First-principles data

With HSE06, we obtain for Zr5NbAu2 (P-4m2) (remark: without LO-TO splitting) a highest-frequency Γ mode without LO–TO splitting of 266 cm-1.